Task: estimate the DFT (PBEsol) result for Sr2RuNbO6 (P4/mmm).
Answer: net magnetic moment μ 0.1 μB/atom

Task: estimate the DFT (PBEsol) result for Ta2InSnS4 (P-6m2).
Answer: unit-cell parameter a 3.285 Å, c 34.92 Å, ρ 7.365 g/cm³, average nearest-neighbor distance 2.540 Å, d_min(Sn–first shell) 2.777 Å and largest Sn–ligand distance in the first coordination shell 2.801 Å

Q: What does DFT (PBE) give for LiScS2 (R3m)?
A: The ρ is 2.060 g/cm³, the average nearest-neighbor distance is 2.397 Å, the unit-cell parameter a is 4.097 Å, the c is 19.31 Å and the avg. NN distance at the Sc site (4 neighbors) is 2.471 Å.

Task: estimate the MEAM (force field) result for rock-salt TiN (Fm-3m) (+2% uniaxial strain along [001]).
Answer: strain energy 6.716 meV atom⁻¹ and uniaxial stress (+ tensile, − compressive) 10.97 GPa

Task: estimate the PET-OMat-S (machine-learned potential) result for AgGaSeTe (P3m1) (-2.4% uniaxial deformation along [0001]).
Answer: strain energy 2.250 meV atom⁻¹ and uniaxial stress (+ tensile, − compressive) -1.366 GPa

Task: estimate the DFT (LDA) result for ZnGaAl (P4mm).
Answer: formation enthalpy 0.1 eV atom⁻¹

Task: estimate the DFT (PBE) result for ordered Mg0.5Zn0.5HfO3 (Pmc2_1).
Answer: formation enthalpy -2.9 eV atom⁻¹

Q: What does SevenNet-l3i5 (machine-learned potential) give for W2MoGeSi5 (Cm)?
A: The V/N is 14 Å³/atom.